We ran r2SCAN on CaHfPt2 (P4/mmm) and found that its density of states N(E) averaged over approximately EF ± 0.2 eV is 0.506 states/eV per atom, its average band velocity magnitude at EF is 6.004 10⁵ m/s, its polarization-averaged intraband plasma energy is 5.500 eV, its basal-plane Drude plasma energy ħω_p is 5.769 eV, its ħω_p,c is 4.916 eV and its mean ρ0 × λ over crystal directions is 11.76 10⁻¹⁶ Ω m².

When Mg3IrAu2 (P4/mmm) is calculated with HSE06, the density of states N(E) averaged over approximately EF ± 0.2 eV is 0.233 states/eV per atom.

When the calcium gallium oxide Ca3GaO (Pm-3m) (biaxially strained by +1.6% in the (001) plane) is calculated with r2SCAN, the density of states N(E) averaged over approximately EF ± 0.2 eV is 0.636 states/eV per atom.

When the titanium copper germanide Ti2CuGe (P4/mmm) (under biaxial strain of +1% in the (001) plane, other dimensions fixed) is calculated with r²SCAN+rVV10+SOC, the density of states N(E) averaged over approximately EF ± 0.2 eV is 0.930 states/eV per atom, the average band velocity magnitude at EF is 2.637 10⁵ m/s, the elastic strain energy is 2.659 meV atom⁻¹ and the direction-averaged in-plane stress σip (positive for tension) is 2.784 GPa.

We ran LDA on PbSiAs2 (I-42d) and found that its density of states N(E) averaged over approximately EF ± 0.2 eV is 0.049 states/eV per atom.

We ran AM05 on the barium ruthenium arsenide BaRuAs (P4/nmm) (lattice parameters set to BaRuP values) and found that its density of states N(E) averaged over approximately EF ± 0.2 eV is 0.763 states/eV per atom.

We ran HSE06 on the Ni-Au compound NiAu (P4/nmm) (remark: doubtful: the cell isn't fully relaxed) and found that its density of states N(E) averaged over approximately EF ± 0.2 eV is 0.320 states/eV per atom, its electron spin polarization in an energy window around EF is -35.62 % and its maximum local spin moment is 1.041 Bohr magnetons.

When 1T-vanadium diselenide is calculated with LDA, the density of states N(E) averaged over approximately EF ± 0.2 eV is 0.867 states/eV per atom, the average band velocity magnitude at EF is 2.685 10⁵ m/s, the electron spin polarization in an energy window around EF is 0.08 % and the maximum local spin moment is 0.168 Bohr magnetons.